At the RPBE-D3//r2SCAN+rVV10 level, amorphous SiO$_2$ with 2.1 OSiMe3 and 2.1 OH per nm², with adsorbed WF$_6$ (molecular adsorption, coverage 0.69 nm⁻²) (remark: not checked against measurements; distant slab atoms move, so it may depend on the cell's size; one small patch, and a learned potential made the glass; the surface is metastable, as it has a lower form) shows an energy of adsorption, negative when adsorption is favorable of 0.06 eV.

According to RPA+rSE@PBEsol//r2SCAN+rVV10, SiH$_4$ on the chlorinated monoclinic HfO$_2$ ($\bar{1}$11) surface (Cl: 2.3 terminal, 6.9 bridging per nm²) (molecular adsorption, coverage 0.76 nm⁻²) (remark: not checked against measurements) has an energy of adsorption, negative when adsorption is favorable of -0.19 eV.

According to rev-vdW-DF2//r2SCAN+rVV10, NiCp2 adsorbed on Si(100)-(2×1), with one H on each dimer atom (molecular adsorption, coverage 0.85 nm⁻²) (remark: not checked against measurements; at best metastable, as a reacted form is lower in r2SCAN+rVV10) has an energy of adsorption, negative when adsorption is favorable of -0.48 eV.

At the r2SCAN+rVV10 level, Sn(NMe2)4 adsorbed on Si0.5Ge0.5(100)-(2×1), with one Cl on each dimer atom (molecular adsorption, coverage 0.82 nm⁻²) (remark: not checked against measurements; the gap nearly closes, so it's sensitive to the cell and method; one random arrangement of the alloy) shows an energy of adsorption, negative when adsorption is favorable of -0.60 eV.

According to RPBE//rev-vdW-DF2, CO$_2$* on Cu(111) (remark: the same calculation in rev-vdW-DF2 missed its lab check) has an E$_{ad}$ (negative = bound) of 0.08 eV and a formation energy (gas-phase references: H$_2$O, CH$_4$, H$_2$) of 2.10 eV.

According to ωB97M-V//r2SCAN+rVV10, AlCl3 adsorbed on fluorinated α-Al2O3(0001), with 15.3 bridging F per nm² (coverage 0.73 per nm², intact) (remark: not checked against measurements; counts from the monomer, though the vapour can be largely dimers) has an energy of adsorption, negative when adsorption is favorable of -0.44 eV.

At the r2SCAN+rVV10 level, O3 adsorbed on Ru(0001), with a quarter layer of O in hcp hollows (2×2) (coverage 0.99 per nm², intact) (remark: not checked against measurements; a lower site may have been missed; at best metastable, as a reacted form is lower in r2SCAN+rVV10) shows an energy of adsorption, negative when adsorption is favorable of -3.67 eV.

At the RPBE-D3//r2SCAN+rVV10 level, amorphous Si$_3$N$_4$ with 4.3 NH$_2$ and 4.3 NH per nm², with adsorbed HfCl$_4$ (molecular adsorption, coverage 0.86 nm⁻²) (remark: not checked against measurements; one small patch, and a learned potential made the glass; the surface is metastable, as it has a lower form) shows an energy of adsorption, negative when adsorption is favorable of -1.83 eV.

At the rev-vdW-DF2 level, Al(CH$_3$)$_2$F* on Mo(321) (remark: this method missed its lab check) shows an E$_{ad}$ (negative = bound) of -2.39 eV and an E$_{form}$ using solid Al and CH$_4$, HF and H$_2$ gases as references of -2.48 eV.